{"formula": "short-circuited thin-film capacitor of (001)-oriented P4mm PbZr0.5Ti0.5O3 contacted by the SrO planes of two SrVO3(001) electrodes", "case": "17 cation planes, (Zr,Ti)O2-terminated ordered alloy, Pm-3m perovskite SrVO3 strained to fit the film, abrupt monodomain", "xc": "r²SCAN+rVV10", "remark": "not checked against measurements; sensitive to spin; carriers spilled into the film in r2SCAN+rVV10, so barriers and fields reflect a pinned band edge, not the interface", "electric displacement field in the film's middle [μC/cm²]": 64.9}